First-principles data

Br9 Na3 Sb2 (C2, monoclinic) by DFT (r2SCAN) → electronic dielectric permittivity εel (r2SCAN meta-GGA) 4.61
Ga1 H4 Rb1 (F-43m, cubic) by DFT (r2SCAN) → theoretical density 2.46 g/cm3, ΔE vs. competing phases 25 meV per atom, atomisation energy per atom 2.39 eV/atom